DFT results

Q: What does HISS give for the (10-10) surface of SrMgSe2 (R-3m) (9.5 Å film) (remark: doubtful: the cells may differ in a second way, such as a distortion that only some of them made, so their differences needn't come from the stated change)?
A: The theoretical minimum vertical band gap is 2.006 eV.

Q: What does WC give for the (001) TlCO2H surface (Pnna, no. 52) (5.8 Å thick film)?
A: The theoretical minimum vertical band gap is 2.891 eV.

Task: estimate the HISS result for a nanosheet of CuC2NH2Br (P-1, no. 2) (1L nanosheet).
Answer: theoretical minimum vertical band gap 2.565 eV

Q: What does HSE06 give for the (010) ordered Cs0.4Li0.6Br surface (C2/m, no. 12) (6.5 Å thick film)?
A: The theoretical minimum vertical band gap is 4.976 eV.

Task: estimate the r²SCAN result for the (010) K2PbSn2Se4 surface (C2/m, no. 12) (6.2 Å thick film).
Answer: theoretical minimum vertical band gap 1.347 eV

Task: estimate the HSE06+D3 result for a nanosheet of Li2PdBr6 (P-31m, no. 162) (number of layers: 4).
Answer: theoretical minimum vertical band gap 2.246 eV

Q: What does SCAN give for the (10-10) Sc2Te3 surface (R-3, no. 148) (8.1 Å thick film)?
A: The theoretical minimum vertical band gap is 0.747 eV.

Q: What does PBEsol give for the (10-10) Ba2SrS3 surface (P-3m1, no. 164) (11.4 Å thick film)?
A: The theoretical minimum vertical band gap is 1.473 eV.

Q: What does HSE06 give for the (110) BaCaHgBi2 surface (Cmc2_1, no. 36) (9.4 Å thick film)?
A: The theoretical minimum vertical band gap is 0.966 eV.

Task: estimate the HSE12s result for the (001) AuAlS2 surface (C2/c, no. 15) (5.8 Å thick film).
Answer: theoretical minimum vertical band gap 3.059 eV

Task: estimate the HSE12 result for the (11-20) surface of KTe (P63/mmc) (11.1 Å film).
Answer: theoretical minimum vertical band gap 1.887 eV

Task: estimate the HSE06 result for the (010) surface of SnGeSeTe (Cc) (4.2 Å film).
Answer: theoretical minimum vertical band gap 1.333 eV